Formula & Space group & System & Functional & Remark & Result \\
\hline
Ta5VSn2 & P-4m2 & Mn substituting for V, 1 in 4 & LDA & doubtful: it includes the strain energy of another functional's geometry & substitutional energy 0.52 eV \\
AuV(100) & #11 & 5.5 Å film & LDA & - & density of states within about 0.2 eV of the Fermi energy 0.894 states/eV per atom \\